Relaxed structures from a DFT study of Fe on Al's site at the perfect basal screw dislocation in AlN (P63mc)

They can include metastable forms and reference structures, such as a clean host or a free molecule. Learned potentials proposed many of the starting structures, and made any amorphous part.

The defect in the dipole's cell (Al287FeN288, charge -1, net moment 4 μB), relaxed in r2SCAN:
576
Lattice="16.2484 -14.9327 1.5532 16.1962 14.9327 -1.5536 0 0 12.4276" pbc="T T T"
N 22.723 7.171 -0.646
Al 10.13 7.762 -0.605
Al 20.931 7.765 -0.473
N 20.935 9.665 -0.453
Al 11.935 10.236 -0.457
N 20.925 4.706 -0.369
Al 11.941 5.279 -0.389
N 11.927 7.172 -0.443
N 17.323 7.18 -0.365
Al 15.528 7.767 -0.361
N 15.531 9.66 -0.363
Al 17.324 10.254 -0.356
N 15.535 4.686 -0.281
Al 17.326 5.284 -0.291
N 17.323 12.149 -0.286
Al 15.528 12.74 -0.264
N 11.926 2.185 -0.163
Al 20.904 2.805 -0.224
N 17.315 2.198 -0.118
Al 15.528 2.789 -0.131
N 15.557 -0.298 0.118
Al 17.344 0.299 0.092
N 20.913 -0.305 0.151
Al 11.959 0.283 0.16
Al 22.684 0.309 0.215
N 3.776 2.197 0.184
Al 29.055 2.788 0.198
Al 15.561 -2.196 0.264
N 25.389 2.183 0.345
N 11.963 -2.803 0.359
Al 20.955 -2.199 0.365
N 10.2 -0.315 0.353
Al 10.177 -2.202 0.506
Al 7.442 2.783 0.517
N 10.164 -5.276 0.631
Al 22.758 -4.679 0.607
N 22.735 -2.795 0.56
N 7.44 4.678 0.578
Al 25.449 5.252 0.625
N 26.384 -5.277 0.918
Al 6.534 -4.678 0.938
Al 9.225 5.268 0.948
N 9.214 7.165 0.932
Al 23.643 7.756 0.882
N 6.521 -2.777 0.964
Al 26.4 -2.214 1.021
N 23.655 4.681 0.986
N 26.461 -0.372 1.08
Al 23.661 2.772 1.052
N 20.018 7.186 1.097
Al 12.834 7.762 1.12
N 12.839 9.649 1.107
Al 20.023 10.25 1.117
N 28.195 -2.817 1.193
Al 4.73 -2.203 1.175
N 9.178 2.179 1.234
N 12.845 4.682 1.192
Al 20.02 5.29 1.185
N 14.629 7.172 1.193
Al 18.224 7.77 1.18
N 18.227 9.665 1.189
Al 14.627 10.251 1.191
Al 6.482 0.318 1.306
N 18.226 4.696 1.269
Al 14.637 5.278 1.257
N 14.632 12.144 1.273
Al 18.224 12.738 1.275
N 4.721 -0.306 1.375
N 31.783 -0.295 1.44
Al 28.156 0.286 1.396
N 14.625 2.192 1.439
N 19.998 2.202 1.374
Al 12.838 2.788 1.376
Al 18.219 2.796 1.411
Al 1.12 0.3 1.464
N 14.656 -12.734 1.677
Al 18.243 -12.136 1.701
N 12.874 -0.307 1.729
N 18.248 -0.293 1.67
Al 14.653 0.292 1.654
Al 20.037 0.308 1.676
N 28.154 2.19 1.736
N 18.26 -10.238 1.842
N 14.661 -2.791 1.834
Al 18.258 -2.191 1.829
N 23.619 -0.303 1.811
Al 4.684 2.803 1.779
N 12.878 -10.245 1.924
Al 14.665 -9.654 1.857
Al 20.051 -9.643 1.927
N 14.662 -7.756 1.918
Al 18.259 -7.161 1.93
N 18.261 -5.267 1.918
Al 14.662 -4.687 1.917
N 20.047 -2.781 1.925
Al 12.868 -2.204 1.884
Al 9.223 0.266 1.899
N 6.437 2.171 1.938
N 20.052 -7.751 2.014
Al 12.864 -7.175 1.993
N 12.869 -5.279 2.003
Al 20.058 -4.676 1.987
Al 26.351 2.732 1.963
N 9.237 -2.785 2.104
Al 23.677 -2.16 2.117
N 26.382 4.669 2.121
Al 6.507 5.268 2.12
N 9.238 -7.769 2.179
Al 23.67 -7.17 2.228
N 23.677 -5.272 2.188
Al 9.248 -4.688 2.2
N 7.453 -5.269 2.465
Al 25.469 -4.669 2.456
N 25.459 -2.776 2.541
Al 7.455 -2.196 2.506
N 10.155 4.676 2.549
Al 22.724 5.271 2.549
N 22.721 7.175 2.458
Al 10.13 7.764 2.501
Al 20.931 7.766 2.633
Al 11.928 10.249 2.648
N 3.82 -2.786 2.728
N 7.503 -0.3 2.713
N 22.671 2.197 2.737
N 20.923 4.707 2.738
Al 11.941 5.279 2.718
N 11.926 7.172 2.665
N 17.323 7.18 2.742
Al 15.529 7.767 2.746
N 15.531 9.661 2.744
N 20.934 9.665 2.654
Al 29.082 -2.194 2.776
Fe 25.478 0.295 2.754
Al 10.152 2.791 2.776
N 15.535 4.687 2.826
Al 17.327 5.284 2.816
Al 17.324 10.254 2.751
N 17.323 12.15 2.821
Al 15.527 12.742 2.843
N 29.095 -0.3 2.938
N 11.926 2.184 2.943
Al 20.913 2.805 2.886
N 2.027 -0.296 2.99
Al 3.808 0.306 2.977
Al 30.868 0.297 3.009
N 17.316 2.199 2.989
Al 15.529 2.789 2.975
N 17.345 -12.734 3.231
Al 15.554 -12.141 3.247
N 15.559 -0.297 3.225
Al 17.346 0.301 3.199
N 20.951 -0.288 3.278
Al 11.959 0.283 3.266
Al 22.744 0.33 3.3
N 3.776 2.197 3.291
Al 29.056 2.798 3.3
N 15.569 -10.242 3.395
Al 17.358 -9.647 3.403
N 17.354 -2.782 3.391
Al 15.562 -2.196 3.37
N 20.959 -10.233 3.48
Al 11.96 -9.662 3.504
N 17.358 -7.752 3.475
Al 15.562 -7.166 3.471
N 15.565 -5.271 3.47
Al 17.359 -4.677 3.462
N 11.963 -2.804 3.466
Al 20.966 -2.184 3.474
N 10.2 -0.316 3.46
N 11.956 -7.758 3.553
Al 20.964 -7.163 3.583
N 20.969 -5.267 3.557
Al 11.96 -4.699 3.563
Al 10.177 -2.202 3.612
N 25.384 2.337 3.555
Al 7.442 2.784 3.624
Al 10.156 -7.185 3.718
N 10.164 -5.279 3.737
Al 22.764 -4.661 3.713
N 22.752 -2.765 3.676
N 7.44 4.678 3.684
Al 25.445 5.237 3.724
N 22.755 -7.767 3.756
N 26.383 -5.276 4.025
Al 6.535 -4.681 4.044
N 9.214 7.167 4.039
Al 23.644 7.75 3.989
N 6.522 -2.779 4.071
Al 26.394 -2.152 4.149
N 23.638 4.719 4.103
Al 9.225 5.27 4.054
Al 23.662 2.815 4.173
N 20.019 7.187 4.204
Al 12.833 7.766 4.225
N 12.837 9.656 4.21
Al 20.023 10.251 4.224
N 28.182 -2.799 4.299
Al 4.731 -2.204 4.281
N 9.178 2.179 4.341
N 12.846 4.682 4.299
Al 20.021 5.291 4.292
N 14.628 7.175 4.299
Al 18.224 7.77 4.287
N 18.227 9.666 4.296
Al 14.627 10.253 4.297
N 26.485 -0.3 4.407
Al 6.482 0.318 4.412
N 18.226 4.698 4.377
Al 14.636 5.28 4.363
N 14.631 12.146 4.38
Al 18.224 12.739 4.382
N 4.721 -0.306 4.482
N 31.782 -0.293 4.546
Al 28.2 0.312 4.527
N 14.625 2.192 4.546
N 19.998 2.208 4.483
Al 12.838 2.788 4.482
Al 18.218 2.799 4.518
Al 1.119 0.301 4.569
N 14.654 -12.733 4.785
Al 18.243 -12.136 4.807
N 12.874 -0.308 4.835
N 18.253 -0.291 4.776
Al 14.653 0.292 4.76
Al 20.042 0.316 4.782
N 18.261 -10.237 4.948
N 14.661 -2.79 4.94
Al 18.261 -2.19 4.934
N 28.161 2.216 4.853
Al 4.683 2.803 4.885
N 12.877 -10.237 5.033
Al 14.665 -9.651 4.963
Al 20.051 -9.641 5.033
N 14.663 -7.754 5.024
Al 18.259 -7.161 5.036
N 18.262 -5.266 5.024
Al 14.662 -4.686 5.023
N 20.05 -2.78 5.029
Al 12.868 -2.205 4.99
N 23.726 -0.283 5.045
Al 9.223 0.266 5.005
N 6.437 2.171 5.044
N 20.053 -7.749 5.119
Al 12.865 -7.172 5.097
N 12.87 -5.277 5.108
Al 20.06 -4.675 5.092
Al 26.376 2.833 5.055
N 9.237 -2.786 5.211
Al 23.683 -2.172 5.244
Al 6.507 5.269 5.226
N 9.24 -7.772 5.285
Al 23.67 -7.167 5.333
N 23.676 -5.268 5.294
Al 9.248 -4.69 5.305
N 26.386 4.72 5.259
N 7.454 -5.272 5.573
Al 25.47 -4.67 5.559
Al 7.455 -2.197 5.612
N 22.72 7.184 5.574
Al 10.13 7.764 5.607
N 25.457 -2.778 5.653
N 10.155 4.677 5.655
Al 22.722 5.284 5.662
Al 20.928 7.769 5.741
N 3.819 -2.785 5.835
N 7.502 -0.3 5.819
N 20.923 4.712 5.849
Al 11.941 5.28 5.824
N 11.926 7.174 5.771
N 17.323 7.181 5.849
N 20.933 9.668 5.761
Al 11.93 10.249 5.755
Al 29.083 -2.186 5.88
Al 25.455 0.297 5.872
N 22.659 2.194 5.851
Al 10.152 2.791 5.882
N 15.535 4.688 5.933
Al 17.326 5.285 5.922
Al 15.528 7.769 5.852
N 15.531 9.662 5.85
Al 17.324 10.254 5.858
N 17.323 12.15 5.927
N 11.926 2.184 6.05
Al 20.907 2.812 5.997
Al 15.528 12.741 5.95
N 2.027 -0.295 6.097
N 29.117 -0.293 6.061
Al 3.808 0.306 6.084
Al 30.883 0.301 6.125
N 17.315 2.2 6.095
Al 15.528 2.79 6.082
N 17.346 -12.733 6.337
N 15.559 -0.297 6.331
Al 17.346 0.301 6.303
Al 15.556 -12.139 6.353
N 20.941 -0.296 6.386
Al 11.958 0.283 6.372
Al 22.707 0.334 6.446
N 3.776 2.197 6.397
Al 29.069 2.801 6.412
N 15.569 -10.24 6.501
Al 17.359 -9.647 6.509
N 17.354 -2.782 6.496
Al 15.562 -2.196 6.476
N 20.959 -10.232 6.586
Al 11.973 -9.644 6.617
N 17.358 -7.752 6.581
Al 15.563 -7.165 6.577
N 15.565 -5.27 6.577
Al 17.36 -4.678 6.568
N 11.963 -2.804 6.572
Al 20.959 -2.192 6.583
N 10.2 -0.316 6.566
N 25.404 2.205 6.594
N 11.961 -7.747 6.661
Al 20.962 -7.164 6.689
N 20.966 -5.268 6.664
Al 11.961 -4.699 6.669
Al 10.177 -2.203 6.718
Al 7.442 2.783 6.73
Al 10.157 -7.182 6.821
N 10.164 -5.277 6.843
Al 22.761 -4.668 6.822
N 22.746 -2.773 6.788
N 7.44 4.678 6.79
Al 25.446 5.282 6.841
N 22.755 -7.766 6.862
N 26.384 -5.274 7.131
Al 6.534 -4.68 7.15
N 9.214 7.166 7.145
Al 23.64 7.766 7.1
N 6.522 -2.778 7.177
N 23.658 4.699 7.205
Al 9.225 5.269 7.16
Al 26.395 -2.179 7.25
Al 23.667 2.797 7.272
N 20.017 7.189 7.312
Al 12.833 7.766 7.331
N 12.837 9.657 7.317
Al 20.023 10.251 7.331
N 28.182 -2.794 7.406
Al 4.731 -2.204 7.388
N 26.422 -0.3 7.432
N 9.178 2.179 7.447
N 12.845 4.682 7.405
Al 20.018 5.294 7.401
N 14.628 7.175 7.406
Al 18.223 7.771 7.394
N 18.227 9.666 7.403
Al 14.628 10.252 7.404
Al 6.482 0.318 7.519
N 18.225 4.698 7.484
Al 14.636 5.28 7.47
N 14.631 12.146 7.487
Al 18.225 12.738 7.489
N 4.721 -0.305 7.588
Al 28.178 0.296 7.622
N 19.993 2.205 7.589
Al 12.837 2.788 7.589
Al 18.215 2.799 7.625
N 31.787 -0.294 7.659
Al 1.123 0.301 7.679
N 14.624 2.192 7.652
N 14.663 -12.73 7.895
Al 18.243 -12.136 7.914
N 12.873 -0.307 7.941
N 18.246 -0.294 7.882
Al 14.652 0.292 7.866
Al 20.03 0.312 7.891
N 14.661 -2.79 8.047
Al 18.256 -2.192 8.041
N 28.154 2.201 7.951
Al 4.683 2.803 7.992
N 12.883 -10.236 8.144
N 18.26 -10.237 8.055
Al 14.67 -9.65 8.072
Al 20.051 -9.643 8.139
N 14.664 -7.753 8.132
Al 18.258 -7.162 8.143
N 18.26 -5.268 8.131
Al 14.662 -4.685 8.13
N 20.044 -2.784 8.136
Al 12.868 -2.204 8.097
N 23.716 -0.288 8.145
Al 9.223 0.266 8.112
Al 26.375 2.804 8.139
N 20.052 -7.751 8.225
Al 12.866 -7.169 8.207
N 12.87 -5.275 8.217
Al 20.057 -4.679 8.199
N 6.438 2.171 8.151
N 9.238 -2.784 8.318
N 26.38 4.694 8.347
Al 6.506 5.266 8.333
N 9.237 -7.75 8.399
Al 23.669 -7.171 8.44
N 23.676 -5.272 8.402
Al 9.249 -4.687 8.412
Al 23.676 -2.183 8.353
N 7.452 -5.262 8.682
Al 25.469 -4.676 8.667
Al 7.455 -2.196 8.719
N 22.722 7.176 8.678
Al 10.13 7.76 8.714
N 25.456 -2.781 8.756
N 10.155 4.676 8.762
Al 22.726 5.274 8.766
Al 20.929 7.768 8.849
N 3.82 -2.785 8.942
N 7.503 -0.3 8.926
N 22.658 2.184 8.948
Al 11.941 5.278 8.931
N 11.927 7.172 8.877
N 20.934 9.667 8.868
Al 11.93 10.244 8.864
Al 29.084 -2.192 8.991
Al 25.437 0.28 8.976
Al 10.152 2.791 8.989
N 15.534 4.687 9.039
N 20.926 4.708 8.954
Al 17.325 5.285 9.03
N 17.322 7.181 8.956
Al 15.528 7.768 8.959
N 15.531 9.661 8.957
Al 17.324 10.254 8.965
N 17.324 12.149 9.034
Al 20.905 2.808 9.1
Al 15.529 12.741 9.057
N 2.03 -0.296 9.205
N 29.097 -0.299 9.158
Al 3.809 0.306 9.191
Al 30.872 0.297 9.229
N 11.926 2.185 9.157
N 17.312 2.199 9.201
Al 15.526 2.79 9.188
N 17.348 -12.733 9.446
N 15.554 -0.298 9.437
Al 17.339 0.3 9.409
Al 15.559 -12.139 9.464
N 20.934 -0.301 9.488
Al 11.959 0.283 9.48
N 3.777 2.197 9.505
Al 29.061 2.791 9.519
N 15.571 -10.241 9.61
Al 17.36 -9.647 9.617
N 17.351 -2.784 9.603
Al 15.56 -2.196 9.584
Al 22.702 0.323 9.558
N 20.958 -10.233 9.693
Al 11.97 -9.65 9.722
N 17.358 -7.752 9.689
Al 15.563 -7.166 9.686
N 15.564 -5.271 9.685
Al 17.358 -4.68 9.676
N 11.964 -2.802 9.68
Al 20.954 -2.198 9.69
N 10.2 -0.315 9.674
N 25.397 2.195 9.673
N 11.957 -7.752 9.768
Al 20.961 -7.168 9.796
N 20.963 -5.273 9.77
Al 11.962 -4.695 9.778
Al 10.177 -2.202 9.826
Al 7.442 2.783 9.837
Al 10.158 -7.171 9.933
Al 22.758 -4.676 9.93
N 22.739 -2.781 9.89
N 7.44 4.678 9.898
Al 25.445 5.27 9.943
N 22.753 -7.77 9.968
N 10.165 -5.271 9.952
N 26.384 -5.28 10.236
Al 23.641 7.761 10.206
Al 6.533 -4.676 10.259
N 6.521 -2.776 10.285
N 23.657 4.689 10.307
Al 9.225 5.268 10.268
N 9.215 7.165 10.253
Al 26.391 -2.191 10.358
Al 23.661 2.787 10.377
N 20.018 7.187 10.418
Al 12.834 7.762 10.438
N 12.839 9.65 10.422
Al 20.023 10.251 10.439
N 28.182 -2.799 10.515
Al 4.73 -2.203 10.496
N 26.413 -0.311 10.503
N 12.845 4.682 10.512
Al 20.02 5.292 10.507
N 14.629 7.173 10.513
Al 18.224 7.77 10.501
N 18.227 9.665 10.51
Al 14.629 10.25 10.511
Al 6.482 0.318 10.627
N 9.178 2.18 10.555
N 18.225 4.697 10.59
Al 14.636 5.278 10.577
N 14.634 12.142 10.592
Al 18.224 12.738 10.596
N 4.721 -0.305 10.696
Al 28.168 0.285 10.732
N 19.99 2.203 10.692
Al 12.837 2.788 10.696
Al 18.213 2.798 10.731
N 31.786 -0.295 10.76
Al 1.122 0.3 10.784
N 14.624 2.192 10.76
N 14.657 -12.734 11
Al 18.245 -12.136 11.022
N 12.873 -0.307 11.05
N 18.238 -0.296 10.986
Al 14.652 0.292 10.974
Al 20.02 0.309 10.993
Al 18.254 -2.194 11.148
N 28.147 2.191 11.056
Al 4.684 2.803 11.1
N 12.878 -10.243 11.248
N 18.261 -10.238 11.163
Al 14.667 -9.653 11.179
Al 20.051 -9.644 11.247
N 14.662 -7.755 11.239
N 18.258 -5.27 11.238
Al 14.662 -4.686 11.238
N 14.661 -2.79 11.155
N 20.04 -2.79 11.241
Al 12.868 -2.203 11.205
N 23.706 -0.297 11.222
Al 9.223 0.266 11.22
Al 26.368 2.793 11.245
N 20.052 -7.752 11.333
Al 12.865 -7.171 11.314
Al 18.258 -7.163 11.25
N 12.869 -5.277 11.324
Al 20.055 -4.683 11.307
N 6.438 2.171 11.258
N 9.237 -2.783 11.425
N 26.378 4.684 11.446
Al 6.507 5.266 11.441
N 9.239 -7.759 11.502
Al 23.668 -7.177 11.547
N 23.673 -5.282 11.506
Al 9.248 -4.685 11.521
Al 23.67 -2.192 11.456
N 7.453 -5.266 11.787
Al 25.465 -4.687 11.772
Al 7.455 -2.195 11.827
N 25.447 -2.8 11.852
N 10.155 4.676 11.869
Al 22.728 5.267 11.873
N 3.82 -2.785 12.049
N 7.503 -0.299 12.034
N 22.653 2.179 12.044
Al 29.086 -2.194 12.101
Al 25.43 0.258 12.081
Al 10.152 2.791 12.096
N 2.028 -0.296 12.312
N 29.112 -0.302 12.255
Al 3.808 0.306 12.299
Al 30.875 0.298 12.332
N 17.347 -12.734 12.552
Al 15.556 -12.14 12.569
N 15.569 -10.242 12.716
Al 17.359 -9.648 12.724
N 17.353 -2.783 12.712
N 20.958 -10.233 12.801
Al 11.967 -9.656 12.828
N 17.358 -7.753 12.796
Al 15.562 -7.167 12.793
N 15.564 -5.272 12.792
Al 17.359 -4.679 12.783
N 11.956 -7.756 12.874
Al 20.961 -7.168 12.904
N 20.961 -5.275 12.878
Al 11.961 -4.697 12.885
Al 10.156 -7.179 13.041
N 22.754 -7.769 13.078
